Simulation summary

At the DFT (r2SCAN) level, a Zn atom (bonded to 3 O; 3.16 Å from the defect) at an O vacancy holding one H (charge +1; as H on metal; the missing O was bonded to 1 Ga and 3 Zn; nearest metals Ga at 1.9 Å, Zn at 2.1 Å, Zn at 2.7 Å, Zn at 3.3 Å and Zn at 3.4 Å) in a-InGaZnO4 (low density, 5.53 g/cc) (remark: not checked against measurements; a learned potential made the glass; without the cell's charged background, about 0.2 eV higher per unit of positive charge; with the core hole its sign may differ) shows an initial-state Zn 1s core-level shift (CLS) from the mean Zn binding energy in the defect-free film of 1.06 eV and a change in the atom's initial-state Zn 1s binding energy on introducing the defect of -0.04 eV.
According to DFT (r2SCAN), a Zn atom (neighbours O at 1.87, 1.95, 1.96 and 2.09 Å; nearest metal In at 2.94 Å) in amorphous In-Ga-Zn oxide (In:Ga:Zn = 4:1:1) (defect-free, quenched sample 4) (remark: not checked against measurements; a learned potential made the glass) has an initial-state Zn 1s core-level shift (CLS) from the mean Zn binding energy in the defect-free film of 0.36 eV.
At the DFT (r2SCAN) level, a Zn atom (bonded to 4 O; 3.41 Å from the defect) at an O vacancy holding two H (charge 0; as two H on metals; the missing O was bonded to 3 In and 1 Ga; nearest metals Ga at 1.9 Å, In at 2.3 Å, In at 2.6 Å, In at 2.6 Å and Ga at 3.3 Å) in a-InGaZnO (In:Ga:Zn = 2:1:2) (remark: not checked against measurements; a learned potential made the glass; with the core hole its sign may differ) shows an initial-state Zn 1s core-level shift (CLS) from the mean Zn binding energy in the defect-free film of 0.41 eV and a change in the atom's initial-state Zn 1s binding energy on introducing the defect of 0.08 eV.
At the DFT (r2SCAN) level, a Zn atom (bonded to 4 O; 3.75 Å from the defect) at an O vacancy holding two H (charge +2; as one H on metal and a hydroxyl; the missing O was bonded to 1 In and 3 Zn; nearest metals Zn at 2.0 Å, Zn at 2.3 Å, Zn at 2.4 Å, In at 2.4 Å and Zn at 3.2 Å) in amorphous ternary oxide containing indium and zinc in a mole ratio of 1 to 3 (remark: not checked against measurements; a learned potential made the glass; without the cell's charged background, about 0.2 eV higher per unit of positive charge; with the core hole its sign may differ) shows an initial-state Zn 1s core-level shift (CLS) from the mean Zn binding energy in the defect-free film of 0.36 eV and a change in the atom's initial-state Zn 1s binding energy on introducing the defect of 0.06 eV.
At the DFT (r2SCAN) level, a Zn atom (bonded to 3 O; to 4 O without the defect; 1.82 Å from the defect) at an O vacancy (charge 0; the missing O was bonded to 1 Ga and 2 Zn; nearest metals Zn at 1.5 Å, Ga at 1.6 Å, Zn at 1.8 Å, Zn at 3.4 Å and In at 3.6 Å) in amorphous In-Ga-Zn oxide (In:Ga:Zn = 1:1:4) (remark: not checked against measurements; a learned potential made the glass; with the core hole its sign may differ) shows an initial-state Zn 1s core-level shift (CLS) from the mean Zn binding energy in the defect-free film of 0.43 eV and a change in the atom's initial-state Zn 1s binding energy on introducing the defect of 0.85 eV.
At the DFT (r2SCAN) level, a Zn atom (bonded to 4 O; 3.48 Å from the defect) at an O vacancy (charge +2; the missing O was bonded to 2 Ga and 1 Zn; nearest metals Ga at 1.8 Å, Zn at 2.0 Å, Ga at 2.7 Å, Zn at 3.0 Å and Zn at 3.5 Å) in a-InGaZnO (In:Ga:Zn = 1:3:6) (remark: not checked against measurements; a learned potential made the glass; includes a lasting rearrangement of the glass; without the cell's charged background, about 0.2 eV higher per unit of positive charge; with the core hole its sign may differ) shows an initial-state Zn 1s core-level shift (CLS) from the mean Zn binding energy in the defect-free film of 0.01 eV and a change in the atom's initial-state Zn 1s binding energy on introducing the defect of 0.22 eV.
According to DFT (r2SCAN), a Zn atom (bonded to 4 O; 3.60 Å from the defect) at interstitial H (charge -1; as a hydroxyl; nearest metals Ga at 2.4 Å, In at 2.7 Å, In at 2.9 Å, Zn at 2.9 Å and In at 3.1 Å) in amorphous In-Ga-Zn oxide (In:Ga:Zn = 2:1:1) (remark: not checked against measurements; a learned potential made the glass; the structure isn't a minimum in HSE06; it may ionize in a larger cell; metals trap two of the electrons, and in HSE06 such forms are almost never as stable as charge +1; includes a lasting rearrangement of the glass; without the cell's charged background, about 0.2 eV higher per unit of positive charge; with the core hole its sign may differ) has an initial-state Zn 1s core-level shift (CLS) from the mean Zn binding energy in the defect-free film of 0.12 eV and a change in the atom's initial-state Zn 1s binding energy on introducing the defect of -0.04 eV.
According to DFT (r2SCAN), a Zn atom (bonded to 3 O and 1 H; to 4 O without the defect; 1.77 Å from the defect) at an O vacancy holding two H (charge +2; as one H on metal and a hydroxyl; the missing O was bonded to 4 Zn; nearest metals Zn at 2.1 Å, Zn at 2.2 Å, Zn at 2.3 Å, Zn at 2.8 Å and Zn at 3.7 Å) in amorphous ternary oxide containing gallium and zinc in a mole ratio of 1 to 5 (remark: not checked against measurements; a learned potential made the glass; without the cell's charged background, about 0.2 eV higher per unit of positive charge; with the core hole its sign may differ) has an initial-state Zn 1s core-level shift (CLS) from the mean Zn binding energy in the defect-free film of 1.05 eV and a change in the atom's initial-state Zn 1s binding energy on introducing the defect of 0.82 eV.
According to DFT (r2SCAN), a Zn atom (bonded to 4 O; 3.70 Å from the defect) at an O vacancy (charge 0; the missing O was bonded to 2 In and 2 Zn; nearest metals In at 1.4 Å, Zn at 2.2 Å, Zn at 2.6 Å, Zn at 2.6 Å and In at 2.7 Å) in amorphous In-Ga-Zn oxide (In:Ga:Zn = 5:1:6) (remark: not checked against measurements; a learned potential made the glass; with the core hole its sign may differ) has an initial-state Zn 1s core-level shift (CLS) from the mean Zn binding energy in the defect-free film of 0.31 eV and a change in the atom's initial-state Zn 1s binding energy on introducing the defect of 0.10 eV.
According to DFT (r2SCAN), a Zn atom (bonded to 4 O; 2.52 Å from the defect) at interstitial H (charge +1; as a hydroxyl; nearest metals Zn at 2.5 Å, Zn at 2.5 Å, In at 2.8 Å, In at 2.9 Å and In at 3.1 Å) in amorphous ternary oxide containing indium and zinc in a mole ratio of 1 to 1 (remark: not checked against measurements; a learned potential made the glass; without the cell's charged background, about 0.2 eV higher per unit of positive charge; with the core hole its sign may differ) has an initial-state Zn 1s core-level shift (CLS) from the mean Zn binding energy in the defect-free film of 0.38 eV and a change in the atom's initial-state Zn 1s binding energy on introducing the defect of 0.14 eV.
According to DFT (r2SCAN), a Zn atom (bonded to 5 O; 3.95 Å from the defect) at an O vacancy (charge 0; the missing O was bonded to 2 In, 1 Ga and 1 Zn; nearest metals In at 1.4 Å, Ga at 1.6 Å, In at 2.5 Å, Zn at 2.6 Å and Ga at 3.7 Å) in a-InGaZnO (In:Ga:Zn = 1:3:2) (remark: not checked against measurements; a learned potential made the glass; with the core hole its sign may differ) has an initial-state Zn 1s core-level shift (CLS) from the mean Zn binding energy in the defect-free film of -0.64 eV and a change in the atom's initial-state Zn 1s binding energy on introducing the defect of 0.05 eV.
At the DFT (r2SCAN) level, a Zn atom (bonded to 4 O; 3.90 Å from the defect) at an O vacancy holding one H (charge +1; as H on metal; the missing O was bonded to 1 In and 3 Zn; nearest metals Zn at 1.9 Å, Zn at 2.0 Å, In at 2.4 Å, Zn at 2.8 Å and Zn at 3.1 Å) in amorphous ternary oxide containing indium and zinc in a mole ratio of 1 to 5 (remark: not checked against measurements; a learned potential made the glass; without the cell's charged background, about 0.2 eV higher per unit of positive charge; with the core hole its sign may differ) shows an initial-state Zn 1s core-level shift (CLS) from the mean Zn binding energy in the defect-free film of -0.10 eV and a change in the atom's initial-state Zn 1s binding energy on introducing the defect of -0.01 eV.
According to DFT (r2SCAN), a Zn atom (bonded to 4 O; 3.46 Å from the defect) at interstitial H (charge -1; as a hydroxyl; nearest metals Ga at 2.4 Å, Zn at 2.4 Å, Zn at 2.7 Å, Zn at 3.1 Å and Zn at 3.2 Å) in amorphous ternary oxide containing gallium and zinc in a mole ratio of 1 to 1 (remark: not checked against measurements; a learned potential made the glass; metals trap two of the electrons, and in HSE06 such forms are almost never as stable as charge +1; includes a lasting rearrangement of the glass; without the cell's charged background, about 0.2 eV higher per unit of positive charge; with the core hole its sign may differ) has an initial-state Zn 1s core-level shift (CLS) from the mean Zn binding energy in the defect-free film of -0.06 eV and a change in the atom's initial-state Zn 1s binding energy on introducing the defect of 0.08 eV.
According to DFT (r2SCAN), a Zn atom (bonded to 4 O; 3.55 Å from the defect) at an O vacancy holding one H (charge -1; as H on metal; the missing O was bonded to 2 In and 2 Zn; nearest metals In at 1.7 Å, Zn at 1.9 Å, Zn at 2.0 Å, Zn at 2.6 Å and Zn at 3.3 Å) in a-InGaZnO (In:Ga:Zn = 1:1:2) (remark: not checked against measurements; a learned potential made the glass; it may ionize in a larger cell; metals trap two of the electrons, and in HSE06 such forms are almost never as stable as charge +1; includes a lasting rearrangement of the glass; without the cell's charged background, about 0.2 eV higher per unit of positive charge; with the core hole its sign may differ) has an initial-state Zn 1s core-level shift (CLS) from the mean Zn binding energy in the defect-free film of 0.18 eV and a change in the atom's initial-state Zn 1s binding energy on introducing the defect of 0.07 eV.